PET-MAD-S 1.6 (machine-learned potential) gives orthorhombic Al2 Pb1 in Immm a GH of 12.64 GPa, a Young's modulus E in the Hill approximation of 35.08 GPa, a polycrystalline Poisson's ratio ν (Hill average) of 0.388, a polycrystalline P-wave velocity of 3.225 km/s, an isotropic aggregate VS of 1.378 km/s and a Debye characteristic temperature from elastic data of 166.2 K.
PBE gives GeSnN2 in R-3m a GH of 67.65 GPa, a Young's modulus E in the Hill approximation of 174.8 GPa, a C11 of 260.9 GPa, a C12 of 96.95 GPa, a C13 of 85.30 GPa and a C33 of 212.7 GPa.
PET-OMat-S (machine-learned potential) predicts that trigonal As2 O6 Pb1 in P-31m has a GH of 55.89 GPa, a Young's modulus E in the Hill approximation of 144.1 GPa, a C11 of 252.7 GPa, a C12 of 101.5 GPa, a C13 of 56.45 GPa and a C33 of 147.0 GPa.
Experiment gives CdSe (F-43m) a Young's modulus of 53 GPa (film, on GaSb (211)B substrate, nanoindentation). Experiment gives CdSe (P63mc) a shear modulus of 15 GPa (polycrystal, 298 K). LDA predicts that zinc-blende CdSe in F-43m has a GH of 16.27 GPa, a Young's modulus E in the Hill approximation of 44.66 GPa, a C11 of 70.51 GPa, a C12 of 51.94 GPa and a C44 of 23.69 GPa.
CHGNet 0.3.0 (machine-learned potential) gives wurtzite CdO in P63mc a GH of 15.74 GPa, a Young's modulus E in the Hill approximation of 44.70 GPa, a C11 of 111.2 GPa, a C12 of 89.84 GPa, a C13 of 77.49 GPa and a C33 of 125.4 GPa.
PET-OMAD-S (machine-learned potential) gives VHfTaC3 in P3m1 a GH of 183.1 GPa, a Young's modulus E in the Hill approximation of 449.8 GPa, a maximum zone-centre phonon frequency ω_max of the modelled cell of 708.5 cm^-1 and an energy per atom referenced to the P-3m1-ordered phase with 33% unlike pairs of -3.333 meV atom⁻¹.
PET-OMat-S (machine-learned potential) gives rhombohedral C5 Ta3 W2 in R-3m a GH of 165.2 GPa, a Young's modulus E in the Hill approximation of 425.1 GPa, a C11 of 549.4 GPa, a C12 of 209.5 GPa, a C13 of 237.9 GPa and a C33 of 513.2 GPa.
MACE-MPA-0 (machine-learned potential) gives trigonal C1 Mo1 N1 Zr1 in P3m1 a GH of 99.86 GPa, a Young's modulus E in the Hill approximation of 262.5 GPa, a C11 of 350.5 GPa, a C12 of 138.6 GPa, a C13 of 169.3 GPa and a C33 of 505.7 GPa.
MACE-MPA-0 (machine-learned potential) predicts that cubic magnesium metastannate in Pm-3m has a GH of 81.14 GPa, a Young's modulus E in the Hill approximation of 208.9 GPa, a C11 of 312.2 GPa, a C12 of 89.83 GPa, a C44 of 65.58 GPa and a polycrystalline Poisson's ratio ν (Hill average) of 0.288.
PBE predicts that orthorhombic Ag1 As1 Li2 in Cmcm has a GH of 13.99 GPa, a Young's modulus E in the Hill approximation of 37.30 GPa, a polycrystalline Poisson's ratio ν (Hill average) of 0.333, a polycrystalline P-wave velocity of 3.504 km/s, an isotropic aggregate VS of 1.754 km/s and a Debye characteristic temperature from elastic data of 223.7 K.
PET-MAD-S 1.6 (machine-learned potential) predicts that tetragonal N4 P1 Sc5 in I4/m has a GH of 131.6 GPa, a Young's modulus E in the Hill approximation of 309.4 GPa, a C11 of 347.4 GPa, a C12 of 89.08 GPa, a C13 of 62.50 GPa and a C33 of 313.8 GPa.
PET-OMat-S (machine-learned potential) predicts that monoclinic ordered Ti0.5Hf0.5CoSi in P21/m has a GH of 93.94 GPa and a Young's modulus E in the Hill approximation of 238.9 GPa.
PBE predicts that monoclinic ordered In0.4Ga0.6P in C2 (using the In2Ga3As5 cell parameters) has a GH of 35.56 GPa, a Young's modulus E in the Hill approximation of 80.58 GPa, a polycrystalline Poisson's ratio ν (Hill average) of 0.133, a polycrystalline P-wave velocity of 4.701 km/s and an isotropic aggregate VS of 3.058 km/s.
PET-OMat-S (machine-learned potential) predicts that orthorhombic magnesium silicon arsenide in Pna21 has a GH of 27.55 GPa, a Young's modulus E in the Hill approximation of 71.22 GPa, a polycrystalline Poisson's ratio ν (Hill average) of 0.292, a polycrystalline P-wave velocity of 5.204 km/s, an isotropic aggregate VS of 2.818 km/s and a Debye characteristic temperature from elastic data of 323.7 K.
As measured, Ti (P63/mmc) has a shear modulus of 45 GPa (298 K, annealed), a Young's modulus of 110 GPa (hcp), a Poisson's ratio of 0.32 (commercially pure), a longitudinal speed of sound of 6070 m/s (298 K) and a transverse speed of sound of 3.1 km/s (isotropic). MEAM (force field) predicts that hcp titanium has a GH of 45.54 GPa, a Young's modulus E in the Hill approximation of 120.0 GPa, a structural energy difference ΔE relative to the fcc phase of -48.24 meV atom⁻¹, a polycrystalline Poisson's ratio ν (Hill average) of 0.318, a polycrystalline P-wave velocity of 6.148 km/s and an isotropic aggregate VS of 3.176 km/s.
MACE-MPA-0 (machine-learned potential) gives TaNb3S8 in Cmmm a GH of 45.09 GPa and a Young's modulus E in the Hill approximation of 117.0 GPa.
PET-OMAD-S (machine-learned potential) predicts that YAl4N5 in I4/m has a GH of 144.6 GPa, a Young's modulus E in the Hill approximation of 359.9 GPa, a C11 of 471.4 GPa, a C12 of 145.6 GPa, a C13 of 136.7 GPa and a C33 of 352.9 GPa.
MACE-MPA-0 (machine-learned potential) gives cubic tantalum(II) oxide in Pm-3m a GH of 93.63 GPa, a Young's modulus E in the Hill approximation of 247.2 GPa, a C11 of 369.4 GPa, a C12 of 159.3 GPa, a C44 of 86.70 GPa and a polycrystalline Poisson's ratio ν (Hill average) of 0.320.
In experiments on Ag (Fm-3m), the shear modulus is 28 GPa (approximate). In experiments on Ag (fcc, Fm-3m), the Young's modulus is 76 GPa (annealed). SevenNet-0 (machine-learned potential) predicts that hcp metallic silver in P63/mmc has a GH of 17.77 GPa, a Young's modulus E in the Hill approximation of 50.06 GPa, a C11 of 116.5 GPa, a C12 of 81.78 GPa, a C13 of 75.10 GPa and a C33 of 121.4 GPa.
GFN1-xTB (tight binding) predicts that SnGe in F-43m has a GH of 22.67 GPa, a Young's modulus E in the Hill approximation of 60.93 GPa, a C11 of 86.32 GPa, a C12 of 54.36 GPa and a C44 of 28.66 GPa.
SevenNet-l3i5 (machine-learned potential) predicts that trigonal Mg6 S5 Te1 in P3m1 has a GH of 18.16 GPa, a Young's modulus E in the Hill approximation of 48.65 GPa, a C11 of 77.19 GPa, a C12 of 42.64 GPa, a C13 of 33.38 GPa and a C33 of 82.65 GPa.
MACE-MPA-0 (machine-learned potential) predicts that monoclinic ordered Sc0.25In0.25Al0.5N in Pm has a GH of 68.63 GPa, a Young's modulus E in the Hill approximation of 178.2 GPa, a polycrystalline Poisson's ratio ν (Hill average) of 0.298, a polycrystalline P-wave velocity of 7.374 km/s, an isotropic aggregate VS of 3.952 km/s and a Debye characteristic temperature from elastic data of 562.6 K.
PET-OMat-S (machine-learned potential) predicts that Cu2CoSnTe4 in C2 has a GH of 16.03 GPa, a Young's modulus E in the Hill approximation of 42.70 GPa, a maximum zone-centre phonon frequency ω_max of the modelled cell of 209.2 cm^-1, a polycrystalline Poisson's ratio ν (Hill average) of 0.332, a polycrystalline P-wave velocity of 3.261 km/s and an isotropic aggregate VS of 1.635 km/s.
SevenNet-l3i5 (machine-learned potential) gives cubic barium lead oxide in Pm-3m a GH of 60.23 GPa, a Young's modulus E in the Hill approximation of 151.2 GPa, a C11 of 198.4 GPa, a C12 of 55.04 GPa, a C44 of 53.60 GPa and a polycrystalline Poisson's ratio ν (Hill average) of 0.255.